zinc blende boron monophosphide, Gd substituting for B (Gd_B)
functional: r2SCAN meta-GGA
Bader charge of the Gd atom (defect charge +1): 1.50 e
Bader charge of the Gd atom (defect charge 0): 1.49 e